First-principles data

We ran DFT (r2SCAN) on As_{O} in ordered inverse spinel Zn2SnO4 (P4122) (on the 8d site with 3 Zn + 1 Sn neighbours at a mean 2.04 Å) and found that its nearest-neighbour As–O distance, charge state +5 is 1.81 Å, its Δr(As) from the lattice site, q = +5 is 2.04 Å, its nearest-neighbour As–O distance, charge state +3 is 1.87 Å, its Δr(As) from the lattice site, q = +3 is 1.20 Å, its nearest-neighbour As–O distance, charge state +2 is 1.91 Å and its Δr(As) from the lattice site, q = +2 is 0.71 Å.
We ran PBEsol on r²SCAN geometries on Ga_{Al} in Ru-Al compound Ru2Al3 (I4/mmm) (the lowest of the inequivalent sites, rich limits set by the pure elements or spontaneous vacancies, ignoring other compounds) (remark: not checked against measurements) and found that its defect formation energy of dissolved Ga, Ru-rich chemical potentials, bulk Ga reference is -0.64 eV and its defect formation energy of dissolved Ga, Al-rich chemical potentials, bulk Ga reference is 0.48 eV.
When a surface O atom (bonded to Si, and to V of the adsorbate; 0.1 Å above the adsorbate-free surface's top heavy atom) beside the adsorbed product of the step O-H* + VOCl3 → O-VCl3(OH)* on OH-terminated α-cristobalite SiO2(101) bearing 4.9 single Si–OH groups per square nanometer (coverage 0.61 per nm²) is calculated with r²SCAN on r²SCAN+rVV10 geometries (remark: the product may have lower forms), the O Bader charge (ground state) is -1.24 e and the Bader charge on core-ionised O, counting the hole's positive charge is -0.79 e.
We ran r²SCAN+rVV10 on the clean rutile SnO2(110) surface after O → 2 Br exchange at 4.7 O sites per nm² (1.29 nm² cell) (remark: sensitive to the slab's thickness) and found that its total number of ruptured back bonds in the cell is 0.
When the gas-phase protolysis GaH2(C2H5) + H2 → GaH3 + C2H6 is calculated with PBE0-D3(BJ)//ωB97X-D3(BJ), the heat of reaction ΔH at 298 K is -30.4 kJ mol⁻¹.
We ran r²SCAN+rVV10//rev-vdW-DF2 on the reaction TiI4* + SiCl3* → TiI3* + SiCl3I* on Si-terminated C49-TiSi2(021) (axes a < c < b) (remark: the same calculation in rev-vdW-DF2 missed its lab check; the surface itself rearranges; the barrier may be too low, as DFT didn't follow the whole path) and found that its activation barrier with respect to the separately adsorbed reactants is 1.66 eV.
When a Ga atom (neighbours O at 1.86, 1.86 and 1.87 Å; H at 1.56 Å; nearest metal Ga at 2.96 Å; 1.56 Å from the defect) at an O vacancy holding one H (charge +1; as H on metal; the missing O was bonded to 3 Ga; nearest metals Ga at 1.9 Å, Ga at 2.2 Å, Ga at 2.2 Å, Ga at 3.2 Å and Ga at 3.4 Å) in amorphous Ga2O3 (a-Ga2O3) is calculated with HSE06 on r²SCAN geometries (remark: such values missed their lab check; a learned potential made the glass), the ⁷¹Ga quadrupole coupling C_Q (eQV_zz/h) is 33.8 MHz and the electric field gradient asymmetry parameter is 0.55.
When the attack of OH⁻, accompanied by N(CH3)4⁺, that cleaves the Si–N bond of Si(CH3)2(NH2)-NHSiH3 (a molecular model of SiCN) in water (3 further explicit waters, etchant at 1 mol/L, its parts already together, associative path) is calculated with PBE0-D3(BJ)/SMD//B3LYP-D4 (remark: this method missed its lab check), the complexation free energy at 25 °C (reactant complex minus separated reactants) is 18.7 kJ mol⁻¹, the ΔG‡(TS1) vs. separated reactants (Si–O formation, 25 °C) is 68.6 kJ mol⁻¹, the free energy of the adduct intermediate relative to the isolated reactants at 25 °C is 64.8 kJ mol⁻¹, the Gibbs free energy ΔG at 25 °C of the second transition state, in which the Si–N bond breaks and H is transferred, referenced to infinitely separated reactants is 78.2 kJ mol⁻¹ and the Gibbs free energy of the product complex relative to the separated reactants at 25 °C is -24.1 kJ mol⁻¹.
When an ordered monolayer of the carboxylic acid C8H8O2 (R-COOH → RCOO* + ½ H2, R = benzyl) on bare Cu(100) (5.26 molecules per nm², 2 per cell) is calculated with rev-vdW-DF2, the average number of bonds to the surface is 2.5 per molecule and the average length of the bonds between the molecule's oxygen and surface copper is 2.03 Å.
When the decomposition of adsorbed SiHN(CH2CH(CH3)(O))(CH3)2 to adsorbed 1-dimethylamino-2-propoxide and adsorbed SiH on Ni(111) (dmap: 1-dimethylamino-2-propoxide) is calculated with harmonic transition-state theory on RPBE//rev-vdW-DF2, the log10 of the forward rate constant in s⁻¹ at 200 °C is 12.3, the log10 of the forward rate constant in s⁻¹ at 300 °C is 12.5, the log10 of the forward rate constant in s⁻¹ at 400 °C is 12.6 and the log10(k_rev/s⁻¹) at 300 °C, per site at unit coverages is 10.6.
When a single Rh adatom at an A step (with a square microfacet) of Au(111) is calculated with transition-state theory on r²SCAN+rVV10 (remark: this method missed its lab check on barriers; the adatom is metastable, as it's lower once it enters or rearranges the surface; the prefactor is assumed, and may be tenfold off; only a scale, as the barrier is under 3 kT), the frequency per pathway of exchange descent at the step edge at 25 °C is 7.7e+11 s⁻¹, the frequency per pathway of exchange descent at the step edge at 100 °C is 9.3e+11 s⁻¹, the frequency per pathway of exchange descent at the step edge at 250 °C is 1.1e+12 s⁻¹ and the frequency per pathway of exchange descent at the step edge at 400 °C is 1.3e+12 s⁻¹.
We ran hybrid DFT (HSE06) on Zr_{Mg} in ordered Mg0.25Zn0.75Se (P-43m) (an ordered alloy) and found that its PL FWHM (300 K, hole capture, initial charge +1) is 0.32 eV.